According to DFT (PBEsol), At2BaH2MgO2 (space group #8) has a lowest zone-center optical phonon frequency (negative if imaginary) of 31.77 cm-1, an average high-frequency dielectric constant of 4.065 and a long-wavelength index of refraction (isotropic average) of 2.016.